Formula & Case & Theory & Remark & s-projected atomic spin population (PAW sphere) [electrons] & Spin-up minus spin-down p occupancy of the atom's PAW sphere [electrons] \\
\hline
amorphous InGaZnO$_{4}$ generated with a cooling rate of 270 K/ps & O atom (neighbours Ga at 1.84 Å (which has 4 O), In at 2.09 Å (4 O), In at 2.17 Å (5 O); 3.3 Å from the defect) at an O vacancy holding one H (charge 0; as H on metal; the missing O was bonded to 2 In, 1 Ga and 1 Zn; nearest metals In at 2.1 Å, Zn at 2.2 Å, In at 2.3 Å, Ga at 3.2 Å and Ga at 3.4 Å) & LAK on r2SCAN geometries & a learned potential made the glass; it may ionize in a larger cell; this form is never the stable one in HSE06 & 0.012 & 0.076 \\